According to r²SCAN, vacancy-mediated Ni diffusion in V2AlC (vanadium aluminium carbide) [P63/mmc, hexagonal] (substituting for Al, as a complex with a vacant Al site) has a μ(Ni) at the transition state of 0.33 μB, a defect relaxation volume in the saddle-point configuration of -2.0 Å³, a minimum Ni-Al distance at the transition state of 2.36 Å and a minimum Ni-V distance at the transition state of 2.41 Å.